An H atom (of a hydroxyl; nearest O at 0.974 and 2.29 Å; its O has Ga at 1.92 Å (which has 4 O), Zn at 1.96 Å (4 O), Zn at 2.39 Å (5 O)) at interstitial H (charge +1; as a hydroxyl; nearest metals Zn at 2.3 Å, Ga at 2.4 Å, Zn at 2.8 Å, Zn at 2.9 Å and Zn at 3.1 Å) in low-density a-InGaZnO4 (ρ = 5.53 g/cm³) was studied in LAK on r2SCAN geometries (remark: such values missed their lab check, which had only other elements; a learned potential made the glass), where its ²H quadrupole coupling constant C_Q equals 0.273 MHz and its asymmetry parameter η of the electric field gradient tensor equals 0.07.